Simulation summary

* SiTeS (P2₁/c): r²SCAN+rVV10 calculated E_g 1.73 eV
* CoGeAs₂ (Cmce): RPBE (remark: on (100)) zero-charge potential calculated with the RPBE functional -0.14 V, RPBE electric double-layer capacitance 12.7 μF/cm²
* Ni₅Ca₄SrB₅N₅ (P4/n): r²SCAN+rVV10 bulk modulus B_0 137 GPa
* Lu₆Ca₂NaCsO₁₂ (C2/m): DFT (r2SCAN) formation energy per atom -3.38 eV per atom